Calculated properties

| Compound | Space group | Case | Theory | Remark | Activation energy of diffusion at a fixed vacancy concentration [eV] |
|---|---|---|---|---|---|
| cubic IrAl | Pm3̄m, cubic | vacancy-assisted Re migration, replacing aluminum, with an aluminum-site vacancy as its partner | PBEsol on r2SCAN geometries | the same calculation in r2SCAN missed its lab check; an upper bound | 2.46 |
| cubic OsAl | Pm3̄m, cubic | vacancy-assisted Ru migration, replacing aluminum, with an aluminum-site vacancy as its partner | optB86b-vdW on r2SCAN geometries | the same calculation in r2SCAN missed its lab check; an upper bound | 3.41 |
| hexagonal VN | P6̄m2, hexagonal | vacancy-assisted Ag migration, replacing vanadium, with a vanadium-site vacancy as its partner | PBEsol on r2SCAN geometries | the same calculation in r2SCAN missed its lab check; a structure wasn't relaxed in its final electronic state | 2.46 |
| Ni3Si | Pm-3m | Hf migration by the vacancy mechanism, starting from Hf on Ni's site and a vacancy of Ni, whose lowest pair has Hf moved to Si's site | RPBE on r2SCAN geometries | the same calculation in r2SCAN missed its lab check; an upper bound | 0.54 |
| hexagonal Ti₅Si₃ | P6₃/mcm, hexagonal | vacancy-assisted Zr migration, replacing titanium, with a titanium-site vacancy as its partner | PBEsol on r2SCAN geometries | the same calculation in r2SCAN missed its lab check; a structure wasn't relaxed in its final electronic state | 2.88 |
| hexagonal TaN | P6̄2m, hexagonal | vacancy-assisted Mg migration, replacing tantalum, with a tantalum-site vacancy as its partner | optB86b-vdW on r2SCAN geometries | the same calculation in r2SCAN missed its lab check; may not be converged with the cell's size | 4.35 |
| ScAl | Pm-3m | Cu migration by the vacancy mechanism, on Al's site, paired with a vacancy of Al | PBEsol on r2SCAN geometries | the same calculation in r2SCAN missed its lab check; the whole cell distorts, so it may depend on the cell's size | 2.64 |
| cubic NiSi₂ | Fm3̄m, cubic | vacancy-assisted Zn migration, replacing silicon, with a silicon-site vacancy as its partner | r2SCAN | this method missed its lab check; an upper bound | 1.56 |
| hexagonal MoP | P6̄m2, hexagonal | vacancy-assisted Sn migration, replacing molybdenum, with a molybdenum-site vacancy as its partner | optB86b-vdW on r2SCAN geometries | the same calculation in r2SCAN missed its lab check; a structure wasn't relaxed in its final electronic state; an upper bound | 3.22 |
| tetragonal Ru₂Al₃ | I4/mmm, tetragonal | vacancy-assisted Au migration, replacing ruthenium, with a ruthenium-site vacancy as its partner | RPBE on r2SCAN geometries | the same calculation in r2SCAN missed its lab check; an upper bound | 2.91 |
| trigonal W₂C | P3̄1m, trigonal | vacancy-assisted Ir migration, replacing tungsten, with a tungsten-site vacancy as its partner | RPBE on r2SCAN geometries | the same calculation in r2SCAN missed its lab check | 2.47 |
| hexagonal HfB₂ | P6/mmm, hexagonal | vacancy-assisted Re migration, replacing hafnium, with a hafnium-site vacancy as its partner | optB86b-vdW on r2SCAN geometries | the same calculation in r2SCAN missed its lab check; may not be converged with the cell's size | 5.22 |
| orthorhombic RhSi | Pnma, orthorhombic | vacancy-assisted Cd migration, substitutional on the Si site, paired with a Si vacancy, b < a < c setting | RPBE on r2SCAN geometries | the same calculation in r2SCAN missed its lab check | 0.65 |
| NbAl3 | I4/mmm | Ag migration by the vacancy mechanism, on Al's site, paired with a vacancy of Al | RPBE on r2SCAN geometries | the same calculation in r2SCAN missed its lab check | 1.50 |
| orthorhombic TiSi | Pnma, orthorhombic | vacancy-assisted Ir migration, Si-site substitution plus Si vacancy, b < c < a cell convention | optB86b-vdW on r2SCAN geometries | the same calculation in r2SCAN missed its lab check; an upper bound | 2.37 |
| MoC | P-6m2 | Au migration by the vacancy mechanism, on C's site, paired with a vacancy of C | RPBE on r2SCAN geometries | the same calculation in r2SCAN missed its lab check; an upper bound | 2.05 |
| tetragonal IrO₂ | P4₂/mnm, tetragonal | vacancy-assisted Co migration, replacing iridium, with an iridium-site vacancy as its partner | r2SCAN | this method missed its lab check; a lower path may be missing | 4.29 |
| tetragonal Ti₂N | P4₂/mnm, tetragonal | vacancy-assisted Nb migration, replacing titanium, with a titanium-site vacancy as its partner | optB86b-vdW on r2SCAN geometries | the same calculation in r2SCAN missed its lab check | 2.56 |
| cubic PtAl₂ | Fm3̄m, cubic | vacancy-assisted Ge migration, replacing aluminum, with an aluminum-site vacancy as its partner | r2SCAN | this method missed its lab check | 1.11 |
| cubic RuTi | Pm3̄m, cubic | vacancy-assisted Fe migration, replacing titanium, with a titanium-site vacancy as its partner | RPBE on r2SCAN geometries | the same calculation in r2SCAN missed its lab check; an upper bound | 2.58 |
| TiN | Fm-3m | Ir migration by the vacancy mechanism, on Ti's site, paired with a vacancy of Ti | r2SCAN | this method missed its lab check | 3.42 |
| Ni2Al3 | P-3m1 | Ru migration by the vacancy mechanism, on Al's site, paired with a vacancy of Al | r2SCAN | this method missed its lab check | 0.99 |
| hexagonal TiB₂ | P6/mmm, hexagonal | vacancy-assisted Ir migration, replacing titanium, with a titanium-site vacancy as its partner | r2SCAN | this method missed its lab check; may not be converged with the cell's size | 4.68 |
| Ti3SiC2 | P63/mmc | Ga migration by the vacancy mechanism, on Si's site, paired with a vacancy of Si | PBEsol on r2SCAN geometries | the same calculation in r2SCAN missed its lab check | 0.91 |
| hexagonal ZrB₂ | P6/mmm, hexagonal | vacancy-assisted Sn migration, replacing zirconium, with a zirconium-site vacancy as its partner | PBEsol on r2SCAN geometries | the same calculation in r2SCAN missed its lab check; may not be converged with the cell's size | 4.78 |
| cubic RuSi | Pm3̄m, cubic | vacancy-assisted K migration, replacing ruthenium, with a ruthenium-site vacancy as its partner | RPBE on r2SCAN geometries | the same calculation in r2SCAN missed its lab check; may not be converged with the cell's size; an upper bound | 2.57 |
| Ta2AlC | P63/mmc | Ir migration by the vacancy mechanism, on Al's site, paired with a vacancy of Al | RPBE on r2SCAN geometries | the same calculation in r2SCAN missed its lab check | 0.85 |
| cubic ZrC | Fm3̄m, cubic | vacancy-assisted Mg migration, replacing zirconium, with a zirconium-site vacancy as its partner | PBEsol on r2SCAN geometries | the same calculation in r2SCAN missed its lab check; a lower path may be missing | 3.76 |
| orthorhombic IrSi | Pnma, orthorhombic | vacancy-assisted Y migration, substitutional on the Ir site, paired with an Ir vacancy, b < a < c setting | PBEsol on r2SCAN geometries | the same calculation in r2SCAN missed its lab check; the whole cell distorts, so it may depend on the cell's size; an upper bound | 1.78 |
| hexagonal WC | P6̄m2, hexagonal | vacancy-assisted Ge migration, replacing carbon, with a carbon-site vacancy as its partner | RPBE on r2SCAN geometries | the same calculation in r2SCAN missed its lab check | 3.28 |
| TiSi2 | Cmcm | Bi migration by the vacancy mechanism, on Si's site, paired with a vacancy of Si, axes a < c < b | RPBE on r2SCAN geometries | the same calculation in r2SCAN missed its lab check | 0.26 |
| Nb2N | P-31m | Zr migration by the vacancy mechanism, on Nb's site, paired with a vacancy of Nb | PBEsol on r2SCAN geometries | the same calculation in r2SCAN missed its lab check | 3.17 |